First-principles data

one Ca atom on substrate-free monolayer 1H-WSe$_{2}$ with a W-centred vacancy including three of its first-shell Se atoms (cut from the top face), at the transition state for passing through by r2SCAN+rVV10 → sheet deformation energy 1.56 eV
single Zr atom on suspended single-layer 1T-TiS$_{2}$ with one V_S in the top face, at the transition state for passing through by r2SCAN+rVV10 → sheet deformation energy 5.83 eV
one Si atom on defective freestanding ML 1H-WS$_{2}$ (single S vacancy in the top plane), at the transition state for passing through by r2SCAN+rVV10 (remark: bonds of the sheet break open) → deformation energy E$_{def}$ of the sheet 6.23 eV, net spin magnetic moment μ$_{s}$ 0.00 μB
one Hf atom on free-standing monolayer 1H-MoSe2 with a vacancy of one Mo and all its six Se neighbours, at the transition state for passing through by r2SCAN+rVV10 → sheet deformation energy 1.84 eV